DFT results

orthorhombic InGa5As6 (Pmm2), point defect V_{Ga}⁰ (site 1 of 3), 24-atom simulation cell
functional: PBE+D3
theoretical gap between filled and empty levels: 0.000 eV

monoclinic BiSb3Te6 (Pm), ultrathin sheet, 1-layer
functional: PET-MAD-S 1.6+D3(BJ) (machine-learned potential)
energy of formation: -0.12 eV per atom

Ni12AlGeSi2 (I4/mmm)
functional: SCAN
remark: doubtful: it includes the strain energy of another functional's geometry
energy of formation: -0.41 eV per atom

beta-tin Si (I41/amd), (001) surface, 7.9 Å film
functional: WC
density of states within about 0.4 eV of the Fermi level: 0.411 states/eV per atom

orthorhombic MoGeSi (Fdd2), (010) surface plane, 6.6 Å slab
functional: LDA
density of states within about 0.2 eV of the Fermi level: 0.676 states/eV per atom

monoclinic HfTa2NbC4 (C2/m), point defect V_{Ta}⁰, 32 atoms per supercell, pure elements as reference
functional: PBEsol
defect formation energy: 5.45 eV

2H-NbS2
functional: LDA (VWN)
density of states within about 0.2 eV of the Fermi level: 0.869 states/eV per atom

monoclinic ordered Hf0.5Zr0.5S2 (P2/m), biaxial ε_∥ = +2% in (100) ({0001} in hexagonal indices)
functional: PBE+D3(BJ)
lattice constant a: 5.697 Å
lattice constant b: 3.694 Å
lattice constant c: 6.394 Å